Q: What does r2SCAN meta-GGA give for a dilute Sb solute in HfTaC2 in R-3m?
A: The heat of solution of Sb is 4.78 eV, the heat of solution of Sb at saturation is 4.78 eV and the change of volume by one atom of Sb is 4.9 Å³.

Task: estimate the r2SCAN meta-GGA result for antimony dissolved at low concentration in N4 Sc1 Zr5 in C2/m, monoclinic.
Answer: heat of solution of Sb 2.00 eV, heat of solution of Sb at saturation 3.77 eV and change of volume by one atom of Sb 3.9 Å³

Q: What does r2SCAN meta-GGA give for antimony dissolved at low concentration in N9 Sc1 Ti9 in P-1, triclinic?
A: The heat of solution of Sb is 6.09 eV, the heat of solution of Sb at saturation is 6.88 eV and the change of volume by one atom of Sb is 7.4 Å³.

Q: What does r2SCAN meta-GGA give for a dilute Sb solute in Y2Ge5 in Pmmn?
A: The heat of solution of Sb is -0.71 eV, the heat of solution of Sb at saturation is 0.02 eV and the change of volume by one atom of Sb is 7.4 Å³.